Calculated properties

Calculations on TaV14Mo intermetallic (space group Cmmm) with r²SCAN yield a quadrupole coupling size (Mo) of 0.784 MHz and a highest NQR line (Mo) of 0.216 MHz.
Calculations on K2TcN3 (space group Cmcm) with r²SCAN yield a quadrupole coupling size (Tc) of 12.4 MHz and a highest NQR line (Tc) of 1.93 MHz.
With r²SCAN, we obtain for Ti2Co2Pt (space group Cmcm) a quadrupole coupling size (Co) of 23.3 MHz and a highest NQR line (Co) of 4.73 MHz.
Calculations on AuSb2As (space group R-3m) with r²SCAN yield a quadrupole coupling size (As) of 4.61 MHz and a highest NQR line (As) of 2.30 MHz.
Calculations on Ba8Pd2In (space group C2/m) with r²SCAN yield a quadrupole coupling size (In) of 68.1 MHz and a highest NQR line (In) of 11.3 MHz.
With r²SCAN+U, we obtain for calcium magnesium nickel oxide (CaMg6NiO8) (space group P4/mmm) a quadrupole coupling size (Ni) of 27.0 MHz and a highest NQR line (Ni) of 13.5 MHz.
With r²SCAN, we obtain for ScZrTi intermetallic (space group P-3m1) a quadrupole coupling size (Zr) of 20.5 MHz, a highest NQR line (Zr) of 6.15 MHz, a field gradient Vzz (Ti) of 2.81 ×10²¹ V/m², a field gradient's asymmetry (Ti) of 0.00, a quadrupole coupling size (Ti) of 16.8 MHz and a highest NQR line (Ti) of 3.59 MHz.
With r²SCAN, we obtain for La2ONBr (space group C2/m) a quadrupole coupling size (N) of 0.859 MHz, a highest NQR line (N) of 0.798 MHz, a field gradient Vzz (Br) of 1.89 ×10²¹ V/m², a field gradient's asymmetry (Br) of 0.93, a quadrupole coupling size (Br) of 14.1 MHz and a highest NQR line (Br) of 7.98 MHz.
With r²SCAN, we obtain for SrMg4Zn intermetallic (space group Pmma) a quadrupole coupling size (Zn) of 4.97 MHz and a highest NQR line (Zn) of 1.36 MHz.
With r²SCAN, we obtain for CaLa2Au3 (space group Cmmm) a quadrupole coupling size (La) of 17.6 MHz and a highest NQR line (La) of 3.71 MHz.
Calculations on RbHgSbSe3 (space group P21/c) with r²SCAN+rVV10 yield a quadrupole coupling size (Sb) of 250 MHz and a highest NQR line (Sb) of 74.5 MHz.
Calculations on Ca2NiPd3Sn4 intermetallic (space group P-4m2) with r²SCAN yield a quadrupole coupling size (Ni) of 0.857 MHz and a highest NQR line (Ni) of 0.429 MHz.
With r²SCAN+rVV10, we obtain for cesium potassium thallium antimonide (CsKTlSb) (space group Amm2) a quadrupole coupling size (Sb) of 102 MHz and a highest NQR line (Sb) of 30.6 MHz.
Calculations on lanthanum gold gallium germanide (La2Au3GaGe4) (space group P-4m2) with r²SCAN yield a quadrupole coupling size (Ga) of 33.9 MHz and a highest NQR line (Ga) of 17.0 MHz.
With r²SCAN, we obtain for Sr2CaAl9 intermetallic (space group R-3m) a quadrupole coupling size (Ca) of 0.855 MHz and a highest NQR line (Ca) of 0.183 MHz.
With r²SCAN+rVV10, we obtain for RbPbLaCl6 (space group P-31c) a quadrupole coupling size (Cl) of 7.34 MHz and a highest NQR line (Cl) of 4.21 MHz.
With r²SCAN, we obtain for strontium zinc gallium silicide (Sr2Zn4GaSi3) (space group P-4m2) a quadrupole coupling size (Ga) of 42.2 MHz and a highest NQR line (Ga) of 21.1 MHz.
Calculations on potassium barium gallium fluoride (KBa2Ga2F11) (space group I4/mmm) with r²SCAN yield a quadrupole coupling size (Ba) of 20.2 MHz, a highest NQR line (Ba) of 10.1 MHz, a field gradient Vzz (Ga) of 2.40 ×10²¹ V/m², a field gradient's asymmetry (Ga) of 0.00, a quadrupole coupling size (Ga) of 9.92 MHz and a highest NQR line (Ga) of 4.96 MHz.
With r²SCAN+rVV10, we obtain for BaAu2GeTe2S2 (space group C2) a quadrupole coupling size (Ge) of 7.21 MHz, a highest NQR line (Ge) of 1.20 MHz, a field gradient Vzz (Te) of -45.5 ×10²¹ V/m², a field gradient's asymmetry (Te) of 0.86, a field gradient Vzz (S) of 12.0 ×10²¹ V/m² and a field gradient's asymmetry (S) of 0.99.
Calculations on Nb2CuZn intermetallic (space group P4/mmm) with r²SCAN yield a quadrupole coupling size (Cu) of 10.9 MHz, a highest NQR line (Cu) of 5.47 MHz, a field gradient Vzz (Zn) of -3.53 ×10²¹ V/m², a field gradient's asymmetry (Zn) of 0.00, a quadrupole coupling size (Zn) of 10.4 MHz and a highest NQR line (Zn) of 3.12 MHz.
With r²SCAN, we obtain for CdSb-type ZnAs a quadrupole coupling size (As) of 122 MHz and a highest NQR line (As) of 61.9 MHz.
With r²SCAN+U, we obtain for thallium silver copper fluoride (Tl2AgCuF8) (space group P-1) a quadrupole coupling size (Cu) of 84.8 MHz and a highest NQR line (Cu) of 42.7 MHz.
Calculations on Ba2Cu2Ga intermetallic (space group Immm) with r²SCAN yield a quadrupole coupling size (Cu) of 22.7 MHz, a highest NQR line (Cu) of 12.0 MHz, a field gradient Vzz (Ga) of 3.76 ×10²¹ V/m², a field gradient's asymmetry (Ga) of 0.93, a quadrupole coupling size (Ga) of 15.5 MHz and a highest NQR line (Ga) of 8.81 MHz.
With r²SCAN, we obtain for manganese scandium chromium selenide (MnScCr2Se6) (space group R3) a quadrupole coupling size (Sc) of 0.347 MHz and a highest NQR line (Sc) of 0.074 MHz.
Calculations on lanthanum zirconium palladium antimonide (LaZrPd2Sb2) (space group P-3m1) with r²SCAN yield a quadrupole coupling size (Zr) of 2.08 MHz, a highest NQR line (Zr) of 0.624 MHz, a field gradient Vzz (Pd) of 1.57 ×10²¹ V/m², a field gradient's asymmetry (Pd) of 0.18, a quadrupole coupling size (Pd) of 25.0 MHz and a highest NQR line (Pd) of 7.45 MHz.
With r²SCAN, we obtain for MnAu6Ga intermetallic (space group C2/m) a quadrupole coupling size (Ga) of 30.2 MHz and a highest NQR line (Ga) of 16.5 MHz.
Calculations on La2CuGaAl6 intermetallic (space group P4mm) with r²SCAN yield a quadrupole coupling size (Ga) of 2.15 MHz and a highest NQR line (Ga) of 1.07 MHz.
Calculations on SrLa5Al3 (space group P63/mcm) with r²SCAN yield a quadrupole coupling size (Al) of 1.74 MHz and a highest NQR line (Al) of 0.488 MHz.
With r²SCAN, we obtain for wurtzite ZnS (space group P63mc) a quadrupole coupling size (S) of 0.497 MHz and a highest NQR line (S) of 0.249 MHz.
With r²SCAN+rVV10, we obtain for VBa3BS7 (space group Pnma) a quadrupole coupling size (B) of 2.44 MHz and a highest NQR line (B) of 1.23 MHz.
With r²SCAN, we obtain for molybdenum chromium aluminum boride (MoCrAl2B2) (space group Amm2) a quadrupole coupling size (Cr) of 7.32 MHz and a highest NQR line (Cr) of 3.66 MHz.
With r²SCAN, we obtain for SrCaRh2Zn intermetallic (space group Imm2) a quadrupole coupling size (Zn) of 26.4 MHz and a highest NQR line (Zn) of 7.56 MHz.